First-principles data

crystal  case  method  remark  result
MoO2I2 adsorbed on Mo(110) precovered with 10.7 NH per nm²  1.12 nm² cell  rev-vdW-DF2  the layer rearranges into a higher form than its reference, and a lower one may exist  Bader charge on the adsorbate (net) -1.30 e; adsorption-induced work function change 1.66 eV; highest-frequency harmonic mode of the adsorbate 910 1/cm
Si(OEt)4 adsorbed on bare Ti(0001)  coverage 0.84 × 10¹⁴ cm⁻², molecular state  r2SCAN+rVV10  the slab's magnetism is unchecked; the slab's magnetism is probably much exaggerated; at best metastable, as a reacted form is lower in r2SCAN+rVV10; some Bader basins are ill defined  Bader charge on the adsorbate (net, positive for electron loss) -1.16 e
CH<sub>2</sub>CHCH<sub>2</sub> adsorbed on Al/Cu-terminated θ-CuAl<sub>2</sub>(101)  -  rev-vdW-DF2  the surface itself rearranges  Bader charge on the adsorbate (net) -0.67 e; work function shift on adsorption at 1 adsorbate per 1.41 nm² -0.27 eV; highest-frequency harmonic mode of the adsorbate 3121 1/cm
Co(CH3N(CH2)CH2CH2N(CH3)CH3) adsorbed on Al/Co-terminated CoAl(110) precovered with 5.5 AlCl per nm²  surface cell area 0.91 nm²  rev-vdW-DF2  an adsorbed state may be short-lived  Bader charge on the adsorbate (net) -1.16 e; adsorption-induced work function change -0.87 eV; highest-frequency harmonic mode of the adsorbate 3084 1/cm